{"compound": "AuZn5", "space_group": "P-62m", "system": "at a pressure of 5 GPa", "method": "PET-OMAD-S (machine-learned potential)", "lowest optical phonon at the zone centre (negative if imaginary) [cm⁻¹]": 87.52}
{"compound": "Ga4NP2Sb", "space_group": "P3m1", "method": "HSE06 hybrid DFT", "lowest optical phonon at the zone centre (negative if imaginary) [cm⁻¹]": 46.18}
{"compound": "Sr2Bi2O7", "space_group": "Imma", "system": "-0.5% biaxial strain in the (010) plane", "method": "DFT (PBEsol)", "lowest optical phonon at the zone centre (negative if imaginary) [cm⁻¹]": 37.24}
{"compound": "cubic BN", "system": "-1% equibiaxial strain in (111)", "measured": "unstrained BN (cubic, F-43m): thermal conductivity = 6 W/(cm K) (300 K), thermal conductivity = 740 W/(m K) (296 K)", "method": "DFT (PBEsol)", "lowest optical phonon at the zone centre (negative if imaginary) [cm⁻¹]": 1051, "mean lattice thermal conductivity at 300 K [W/(m K)]": 944.0, "lattice thermal conductivity across the c axis at 300 K [W/(m K)]": 944.3, "lattice thermal conductivity along the c axis at 300 K [W/(m K)]": 943.5, "mean lattice thermal conductivity at 300 K with a single isotope of each element [W/(m K)]": 1952}